amorphous mixed oxide of indium, gallium and zinc in the atomic proportions 2:3:1, O atom (bonded to 3 Ga; 2.36 Å from the defect) at interstitial H (charge -1; as H on metal; nearest metals Ga at 1.7 Å, In at 1.9 Å, Ga at 2.8 Å, Ga at 3.0 Å and Ga at 3.0 Å) by r²SCAN (remark: not checked against measurements; a learned potential made the glass; usually not the lowest form at this charge; without the cell's charged background, about 0.2 eV higher per unit of positive charge; with the core hole its sign may differ) -> initial-state O 1s binding-energy shift (relative to its element's mean in the defect-free film) 0.41 eV, initial-state O 1s binding-energy shift (relative to the same atom without the defect) -0.26 eV
cubic Rh (space group Fm-3m), surface step with line direction [1-10] on the (110) plane, vicinal (7 7 -1), 13.2 Å terraces, step height 1 ML, no reconstruction, Rh site with CN = 9 for r$_{cut}$ = 3.20 Å by GGA-PBEsol -> outward displacement from the bulk site (normal to the vicinal surface) -0.05 Å, mean change in its bond lengths from the bulk -1.2 %, centre of its occupied d states (relative to the Fermi level) -2.67 eV
amorphous HfO2 on monolayer WSe2, Hf atom (bonded to 5 O at 2.00 to 2.08 Å and 1 H at 2.20 Å; bonded to the added H; 3.4 Å into the amorphous HfO2 from the interface) at an O vacancy with added H (charge +1; 1.9 Å into the amorphous HfO2 from the interface) in a stack by HSE06 on HSE06+D3(BJ) geometries (remark: one small model of the interface) -> intrinsic-atomic-orbital (IAO) charge of Hf (ground state) 1.45 e
aminated monoclinic HfO2(001), with 3.8 bridging NH2 and 3.8 bridging OH per nm², N atom (in C8H25N4Sn; bonded to 2 C and Sn; one of 2 alike) of reacted Sn(NMe2)4 (turned into C8H25N4Sn (with H from the slab, on Hf and N)), coverage 0.95 per nm² by HSE06 ΔSCF on r2SCAN+rVV10 geometries (remark: not checked against measurements; the surface is metastable, as it has a lower form; other products may be lower) -> core-level N 1s binding-energy shift (relative to N bonded to 2 C and Sn in gaseous Sn(NMe2)4) -1.33 eV
amorphous indium-zinc oxide (5:1 In:Zn), O atom (bonded to 4 In; 2.88 Å from the defect) at an O vacancy holding two H (charge 0; as two H on metals; the missing O was bonded to 2 In and 1 Zn; nearest metals Zn at 1.9 Å, In at 2.2 Å, In at 2.4 Å, Zn at 3.2 Å and In at 3.4 Å) by r²SCAN (remark: not checked against measurements; a learned potential made the glass; the structure isn't a minimum in HSE06; with the core hole its sign may differ) -> initial-state O 1s binding-energy shift (relative to its element's mean in the defect-free film) 0.03 eV, initial-state O 1s binding-energy shift (relative to the same atom without the defect) -0.19 eV
initially bare bixbyite Y2O3(111), after adsorbing 3.1 HBr per nm², 1.94 nm² cell by r2SCAN+rVV10 (remark: a rebuilt layer, which a real surface needn't reach; from a provisional projection) -> mean ICOHP of the intact back bonds to O before the modification (surface Y bonded to 1 Br of the added atoms) -3.86 eV, mean ICOHP of the intact back bonds to O after the modification (surface Y bonded to 1 Br of the added atoms) -3.44 eV
amorphous gallium-zinc oxide (2:1 Ga:Zn), Zn atom (neighbours O at 1.94, 1.97, 1.97 and 2.34 Å; nearest metal Ga at 2.98 Å; 3.84 Å from the defect) at an O vacancy (charge +1; the missing O was bonded to 2 Ga and 1 Zn; nearest metals Ga at 1.7 Å, Zn at 2.3 Å, Ga at 3.1 Å, Ga at 3.3 Å and Ga at 3.4 Å) by LAK on r2SCAN geometries (remark: a learned potential made the glass; it may ionize in a larger cell; this form is never the stable one in HSE06) -> net s spin on the atom (in its PAW sphere) 0.005 electrons, net p spin on the atom (in its PAW sphere) 0.002 electrons, net d spin on the atom (in its PAW sphere) 0.002 electrons
fluorinated bixbyite In$_2$O$_3$(111), with 10.1 F per nm², etch step *InF3 + HF(g) → *InF3-F + H (on 1 O) (HF splitting its H-F bond), at a site with one In that starts bonded to O at 2.09, O at 2.17, O at 2.29, F at 2.11, F at 2.16 and F at 2.24 Å, 1.78 nm² cell by HSE06-D3(BJ)//r2SCAN+rVV10 (remark: not checked against measurements; a surface atom is also pulled from its site; the surface has many forms, and lower ones may exist) -> reaction energy (from the separated reactants to the product) -0.25 eV
amorphous mixed oxide of indium, gallium and zinc in the atomic proportions 5:1:3, Zn atom (neighbours O at 1.97, 2.04, 2.07 and 2.16 Å; H at 1.73 Å; nearest metal In at 2.99 Å; 1.52 Å from the defect) at an O vacancy holding one H (charge -1; as H on metal; the missing O was bonded to 1 In, 1 Ga and 1 Zn; nearest metals Zn at 1.5 Å, In at 2.1 Å, Ga at 2.5 Å, Zn at 3.3 Å and Zn at 3.4 Å) by LAK on r2SCAN geometries (remark: such values missed their lab check; a learned potential made the glass; it may ionize in a larger cell; metals trap two of the electrons, and in HSE06 such forms are almost never as stable as charge +1) -> quadrupole coupling C_Q of ⁶⁷Zn 16.2 MHz, field-gradient asymmetry η 0.34
tetragonal MoSi$_2$ (space group I4/mmm), diffusion of interstitial Sb by r²SCAN -> magnetic moment of Sb (in the lowest state) 0 μB, relaxation volume (in the lowest state) 28.6 Å³, shortest Sb-Mo distance (in the lowest state) 2.69 Å, shortest Sb-Si distance (in the lowest state) 2.74 Å
Si(CH$_3$)$_3$* dissociation into Si(CH$_3$)$_2$* and CH$_3$* on Pt(111) by r2SCAN+rVV10//rev-vdW-DF2 (remark: the same calculation in rev-vdW-DF2 missed its lab check) -> activation barrier from the adsorbed reactant 0.34 eV
the reaction CH3CH2I* → CH3CHI* + H* on Ru(0001) precovered with 1.3 dmpd per nm², 1.59 nm² cell, dmpd: 2,4-dimethylpentadienyl by optB88-vdW//rev-vdW-DF2 (remark: not checked against measurements) -> reaction energy (each species adsorbed separately) 0.03 eV
a Ga dangling bond (backed by three As) near the interface of Al2O3 on In0.5Ga0.5As(110), 0.8 Å into the In0.5Ga0.5As from interface 2, the lower (110) face of In0.5Ga0.5As against Al2O3, total charge 0, reaction: Ga• + H2 → Ga-H + H by r2SCAN+rVV10 (remark: one path at one site in one model; may include a change elsewhere in the stack; not checked against measurements) -> reaction energy from separated reactants to separated products 1.55 eV
single W adatom on Mo(110) with Pd in a quarter of its top layer by transition-state theory on r2SCAN+rVV10 (remark: not checked against measurements; the added element's arrangement is assumed; the prefactor is assumed, and may be tenfold off) -> rate per path of exchange with a surface atom (25 °C) 0.00015 s⁻¹, rate per path of exchange with a surface atom (100 °C) 0.26 s⁻¹, rate per path of exchange with a surface atom (250 °C) 1200 s⁻¹, rate per path of exchange with a surface atom (400 °C) 130000 s⁻¹
amorphous mixed oxide of indium, gallium and zinc in the atomic proportions 1:1:4, O atom (bonded to 2 Ga and 2 Zn; to 2 Ga and 1 Zn without the defect; 3.18 Å from the defect) at an O vacancy (charge 0; the missing O was bonded to 4 Zn; nearest metals Zn at 1.6 Å, Zn at 1.7 Å, Zn at 1.8 Å, Zn at 1.8 Å and Ga at 3.5 Å) by HSE06 on r2SCAN geometries (remark: such values missed their lab check; a learned potential made the glass) -> quadrupole coupling C_Q of ¹⁷O 4.33 MHz
hydroxylated monoclinic ZrO2(001), with 7.5 bridging OH per nm², band of the O-H stretch of hydrogen-bonded OH bonded to two Zr (4 modes per cell), 1.1 nm² cell by GGA-PBEsol -> mean length of the stretching bonds 0.994 Å